DFT results

MS1 gives Ba2Cu2CoO2Se2 [I4/mmm] a density of states within about 0.2 eV of the Fermi energy of 0.302 states/eV per atom, a spin polarisation in the vicinity of the Fermi level of -62.15 % and a largest single-site spin moment (m_max) of 2.166 μ_B.
HSE06 predicts that MnCu4S5 [I-4] (biaxially strained by +2% in the (001) plane, cell otherwise fixed) has a density of states within about 0.2 eV of the Fermi energy of 0.270 states/eV per atom, a spin polarisation in the vicinity of the Fermi level of 98.79 % and a largest single-site spin moment (m_max) of 3.411 μ_B.
r2SCAN gives Zr3Ru2Pt [P4/mmm] (under biaxial strain of +3% in the (001) plane) a density of states within about 0.2 eV of the Fermi energy of 0.844 states/eV per atom.
PBEsol predicts that NiZn2Cu4 [R3m] has a density of states within about 0.2 eV of the Fermi energy of 0.443 states/eV per atom.